Simulation summary

Within PET-OMat-S (machine-learned potential), intermetallic Ag12CuAu (#65) is found to have a shear modulus (Hill average) of 22.32 GPa, a Young's modulus (Hill average) of 61.95 GPa, a highest zone-centre vibration of the computed cell of 158.0 cm⁻¹, an energy of mixing from Ag6Cu and Ag6Au in the I4/mmm structure of -1.622 meV/atom, a Poisson's ratio (Hill average) of 0.388 and a longitudinal speed of sound in a polycrystal of 3.390 km/s. Within PET-OMat-S (machine-learned potential), Sr2MgCd3Sb2Bi2 (Cm) is found to have a shear modulus (Hill average) of 14.98 GPa, a Young's modulus (Hill average) of 39.11 GPa, a highest zone-centre vibration of the computed cell of 211.4 cm⁻¹, an energy of mixing from SrMg2SbBi and SrCd2SbBi in the P3m1 structure of -1.477 meV/atom, a Poisson's ratio (Hill average) of 0.305 and a longitudinal speed of sound in a polycrystal of 2.946 km/s. Within MACE-MPA-0 (machine-learned potential), Al1 O3 Si1 (#162) is found to have a shear modulus (Hill average) of 65.53 GPa, a Young's modulus (Hill average) of 168.6 GPa, an elastic constant C11 of 330.8 GPa, an elastic constant C12 of 106.0 GPa, an elastic constant C13 of 47.33 GPa and an elastic constant C33 of 186.0 GPa. Within MACE-MPA-0 (machine-learned potential), intermetallic TiAgAuGa (#129) is found to have a shear modulus (Hill average) of 21.21 GPa, a Young's modulus (Hill average) of 59.14 GPa, a highest zone-centre vibration of the computed cell of 201.8 cm⁻¹, an energy of mixing from TiAu2Ga and TiAg2Ga in the P4/mmm structure of -16.49 meV/atom, a Poisson's ratio (Hill average) of 0.394 and a longitudinal speed of sound in a polycrystal of 3.427 km/s. Within PET-OMAD-S (machine-learned potential), intermetallic MoRu3Al2 (#123) is found to have a shear modulus (Hill average) of 108.9 GPa, a Young's modulus (Hill average) of 282.3 GPa, an elastic constant C11 of 326.8 GPa, an elastic constant C12 of 171.2 GPa, an elastic constant C13 of 184.1 GPa and an elastic constant C33 of 342.1 GPa. Ag3Cu4 (R-3m) was studied in EAM (force field), where its shear modulus (Hill average) equals 45.75 GPa, its Young's modulus (Hill average) equals 123.7 GPa, its elastic constant C11 equals 239.6 GPa, its elastic constant C12 equals 117.0 GPa, its elastic constant C13 equals 88.71 GPa and its elastic constant C33 equals 199.5 GPa. Cu2 S1 Se2 Si1 (#36) was studied in MACE-MPA-0 (machine-learned potential), where its shear modulus (Hill average) equals 24.83 GPa, its Young's modulus (Hill average) equals 66.02 GPa, its Poisson's ratio (Hill average) equals 0.330, its longitudinal speed of sound in a polycrystal equals 4.532 km/s, its transverse speed of sound in a polycrystal equals 2.285 km/s and its elastic Debye temperature equals 280.6 K. Within PET-MAD-S 1.6 (machine-learned potential), the barium aluminum gallium selenide Ba2Al3GaSe8 (#6) is found to have a shear modulus (Hill average) of 18.04 GPa, a Young's modulus (Hill average) of 45.15 GPa, a highest zone-centre vibration of the computed cell of 439.2 cm⁻¹, an energy of mixing from BaGa2Se4 and BaAl2Se4 in the Cccm structure of 0.660 meV/atom, a Poisson's ratio (Hill average) of 0.251 and a longitudinal speed of sound in a polycrystal of 3.558 km/s. Within MACE-MPA-0 (machine-learned potential), S1 Te4 Zn5 (#44) is found to have a shear modulus (Hill average) of 21.72 GPa, a Young's modulus (Hill average) of 56.33 GPa, a Poisson's ratio (Hill average) of 0.296, a longitudinal speed of sound in a polycrystal of 3.798 km/s, a transverse speed of sound in a polycrystal of 2.043 km/s and an elastic Debye temperature of 224.3 K. H3 Nb2 Se6 Ta1 (#8) was studied in HSE06+D3, where its shear modulus (Hill average) equals 31.55 GPa, its Young's modulus (Hill average) equals 77.44 GPa, its energy of mixing from TaSe2H and NbSe2H in the R3m structure equals -0.976 meV/atom and its Poisson's ratio (Hill average) equals 0.227. Within rigid-ion Morse (force field), the barium strontium scandium oxide BaSr2Sc2O6 (#139) is found to have a shear modulus (Hill average) of 30.21 GPa, a Young's modulus (Hill average) of 82.33 GPa, an elastic constant C11 of 148.8 GPa, an elastic constant C12 of 137.3 GPa, an elastic constant C13 of 48.62 GPa and an elastic constant C33 of 150.9 GPa. Within MACE-MPA-0 (machine-learned potential), Al5 C6 Nb12 Si1 (#189) is found to have a shear modulus (Hill average) of 90.13 GPa, a Young's modulus (Hill average) of 229.1 GPa, a highest zone-centre vibration of the computed cell of 575.5 cm⁻¹, an energy of mixing from Nb2AlC and Nb2SiC in the P63/mmc structure of 8.982 meV/atom, a Poisson's ratio (Hill average) of 0.271 and a longitudinal speed of sound in a polycrystal of 6.698 km/s. intermetallic RuFeCoGa (#216) was studied in PET-OMat-S (machine-learned potential), where its shear modulus (Hill average) equals 82.51 GPa, its Young's modulus (Hill average) equals 215.5 GPa, its elastic constant C11 equals 250.4 GPa, its elastic constant C12 equals 152.3 GPa, its elastic constant C44 equals 116.9 GPa and its Poisson's ratio (Hill average) equals 0.306. the calcium vanadium boride CaVB4 (#191) was studied in PET-MAD-S 1.6 (machine-learned potential), where its shear modulus (Hill average) equals 182.9 GPa, its Young's modulus (Hill average) equals 405.0 GPa, its elastic constant C11 equals 468.8 GPa, its elastic constant C12 equals 32.46 GPa, its elastic constant C13 equals 54.13 GPa and its elastic constant C33 equals 338.5 GPa. Fe5 Ge1 Ru1 Si2 Ti3 (#8) was studied in BEEF-vdW, where its shear modulus (Hill average) equals 136.1 GPa, its Young's modulus (Hill average) equals 339.1 GPa, its highest zone-centre vibration of the computed cell equals 383.1 cm⁻¹, its energy of mixing from Ti3Fe5RuSi3 and Ti3Fe5RuGe3 in the Imm2 structure equals 0.444 meV/atom, its Poisson's ratio (Hill average) equals 0.246 and its longitudinal speed of sound in a polycrystal equals 7.356 km/s. intermetallic RhZnSn (#216) was studied in PET-OMAD-S (machine-learned potential), where its shear modulus (Hill average) equals 18.76 GPa, its Young's modulus (Hill average) equals 53.27 GPa, its elastic constant C11 equals 132.3 GPa, its elastic constant C12 equals 99.41 GPa, its elastic constant C44 equals 20.47 GPa and its Poisson's ratio (Hill average) equals 0.420. Within PET-MAD-S 1.6 (machine-learned potential), intermetallic Sc4Ru2ZnGa (#166) is found to have a shear modulus (Hill average) of 49.78 GPa, a Young's modulus (Hill average) of 128.9 GPa, an elastic constant C11 of 172.4 GPa, an elastic constant C12 of 70.70 GPa, an elastic constant C13 of 70.10 GPa and an elastic constant C33 of 177.5 GPa. Within PET-OMat-S (machine-learned potential), FeIr4Rh3 (C2/m) is found to have a shear modulus (Hill average) of 141.6 GPa, a Young's modulus (Hill average) of 341.1 GPa, a Poisson's ratio (Hill average) of 0.204, a longitudinal speed of sound in a polycrystal of 4.776 km/s, a transverse speed of sound in a polycrystal of 2.911 km/s and an elastic Debye temperature of 396.4 K. Within PET-OMat-S (machine-learned potential), Sb1 Sc2 Te1 (#160) is found to have a shear modulus (Hill average) of 32.22 GPa, a Young's modulus (Hill average) of 82.31 GPa, an elastic constant C11 of 95.64 GPa, an elastic constant C12 of 35.52 GPa, an elastic constant C13 of 47.48 GPa and an elastic constant C33 of 105.4 GPa. intermetallic AgAu3Sn (#8) was studied in PET-OMat-S (machine-learned potential), where its shear modulus (Hill average) equals 13.64 GPa, its Young's modulus (Hill average) equals 39.07 GPa, its energy of mixing from Ag4Sn and Au4Sn in the I4/m structure equals -27.19 meV/atom, its Poisson's ratio (Hill average) equals 0.432, its longitudinal speed of sound in a polycrystal equals 2.830 km/s and its transverse speed of sound in a polycrystal equals 0.981 km/s. Within PET-OMAD-S (machine-learned potential), In3GaAl2As5P (Cm) is found to have a shear modulus (Hill average) of 30.18 GPa, a Young's modulus (Hill average) of 77.73 GPa, a highest zone-centre vibration of the computed cell of 412.1 cm⁻¹, an energy of mixing from In3GaAl2As6 and In3GaAl2P6 in the Cm structure of 0.018 meV/atom, a Poisson's ratio (Hill average) of 0.288 and a Vickers hardness (empirical estimate) of 4.557 GPa. Within PET-OMAD-S (machine-learned potential), Al2 K2 S1 Se1 Te2 (#5) is found to have a shear modulus (Hill average) of 11.08 GPa, a Young's modulus (Hill average) of 28.95 GPa, a highest zone-centre vibration of the computed cell of 411.9 cm⁻¹, a Poisson's ratio (Hill average) of 0.307, a longitudinal speed of sound in a polycrystal of 3.453 km/s and a transverse speed of sound in a polycrystal of 1.823 km/s. Within r2SCAN, Zr2SiGeO8 (I-4m2) is found to have a shear modulus (Hill average) of 98.01 GPa, a Young's modulus (Hill average) of 255.9 GPa, an energy of mixing from ZrSiO4 and ZrGeO4 in the I41/amd structure of 6.471 meV/atom, a Poisson's ratio (Hill average) of 0.305, a longitudinal speed of sound in a polycrystal of 8.369 km/s and a transverse speed of sound in a polycrystal of 4.430 km/s. intermetallic Mo5Al (#12) was studied in SevenNet-0 (machine-learned potential), where its shear modulus (Hill average) equals 25.82 GPa, its Young's modulus (Hill average) equals 74.41 GPa, its Poisson's ratio (Hill average) equals 0.441, its longitudinal speed of sound in a polycrystal equals 5.258 km/s, its transverse speed of sound in a polycrystal equals 1.708 km/s and its elastic Debye temperature equals 230.4 K.